Simulation summary

We ran r²SCAN on MoCo8 (space group I4/mmm) and found that its maximum ρλ over the transport axes is 10.4 ×10⁻¹⁶ Ω m² and its transport spin polarization is -12 %.
We ran r²SCAN on Mg2SiO4 (space group I-42d) and found that its shortest Si–O bond length is 1.64 angstrom and its shortest Mg–O bond length is 1.97 angstrom.